Computed values

Task: estimate the DFT (r2SCAN) result for RhAgZn6 (space group #25).
Answer: Rh 4d orbital occupancy per atom 8.9, E_F-referenced center of mass of the occupied Rh 4d partial DOS -2.42 eV, Ag 4d orbital occupancy per atom 9.8, E_F-referenced center of mass of the occupied Ag 4d partial DOS -5.75 eV, Zn 3d orbital occupancy per atom 10 and E_F-referenced center of mass of the occupied Zn 3d partial DOS -7.76 eV